Calculated properties

At the DFT (r2SCAN) level, KNaY2Zr2O8 in P-42_1m, No. 113 shows a total magnetic moment per atom of 0.0 Bohr magnetons per atom.
At the DFT (r2SCAN) level, Th4N5 in R-3m, No. 166 shows a density of 10.74 g cm⁻³, a decomposition energy ΔE_d (compound minus competing phases) of 44 meV atom⁻¹, a cohesive energy of 7.07 eV atom⁻¹ and a density of states at the Fermi level of 0.23 per eV per atom.
According to DFT (r2SCAN), KNaGe2O3 in R32, No. 155 has an enthalpy of formation of -1.6 eV atom⁻¹.
At the r2SCAN+U level, Li4Bi2WO10 in Pc, No. 7 shows a total magnetic moment per atom of 0.0 Bohr magnetons per atom.
According to DFT (r2SCAN), CsAlF4 in I4_1/a, No. 88 has a density of 3.29 g cm⁻³, a decomposition energy ΔE_d (compound minus competing phases) of 75 meV atom⁻¹ and a cohesive energy of 4.88 eV atom⁻¹.
According to DFT (r2SCAN), Ca2ZnGe2O7 in P-421m has an optical dielectric constant calculated with r2SCAN of 3.13.
At the r2SCAN+rVV10 level, Li3As4O12 in C2/m shows an enthalpy of formation of -1.4 eV atom⁻¹.
At the hybrid DFT (HSE06) level, CsPrPdO3 in C2/m, No. 12 (remark: 4f levels left out) shows a calculated bandgap energy of 2.2 eV.
According to DFT (r2SCAN), V16Cd8C11 in R-3m has an enthalpy of formation of -0.4 eV atom⁻¹.
According to DFT (r2SCAN), SrCN2 in P6_3/mmc, No. 194 has an enthalpy of formation of -1.0 eV atom⁻¹. Measurements on SrCN2 (phase not stated) find a formation enthalpy of -72.5 kcal/mol (298 K).
According to r2SCAN+U, Rb3MoO5 in I4/mcm, No. 140 has a G-modulus of 14 GPa and an E-modulus of 35 GPa.
At the DFT (r2SCAN) level, Na3Ge5TaO14 in P321, No. 150 shows a cell volume per atom of 13 A^3/atom.
According to r2SCAN+rVV10, a (110) slab of AgZnAuSiS4 in I-4, No. 82 has a surface energy of 0.6 J m⁻².
According to DFT (r2SCAN), Mn3In2Te3O18 in R32, No. 155 (remark: the magnetic order is undecided) has a max. atomic moment of 2.41 Bohr magnetons, a volume magnetization μ_0M of 0.12 T and an energy advantage of parallel spin alignment over the best alternative arrangement of -4 meV per magnetic atom.
At the HSE06+D3 level, B15PN16 in C2/m shows a calculated bandgap energy of 3.9 eV.
According to DFT (r2SCAN), an interstitial O atom (O_{i}) in Ta5ReSi2 in P-4m2, No. 115 (remark: sensitive to the k-mesh) has a binding energy of an extra oxygen atom to the host lattice of 1.35 eV.